DFT results

Task: estimate the a mean-field microkinetic model on rev-vdW-DF2 (worse than guessing on published processes) result for thermal (plasma-free) ALD of Mo on Mo(110), Mo(CO)₆ + H₂ chemistry (doses: 10 Pa for 2 s then 100 Pa for 10 s, with 5 s purges) (remark: this model missed its lab check; the model has no sink for the precursor's carbon, so any that stays limits growth; saturation is unsure, as dense layers rebuild the surface; no growth of Mo, with solid C favoured; that may be false, as this functional puts deposition too far uphill).
Answer: net Mo growth per cycle (100 °C) 0.087 atoms/nm²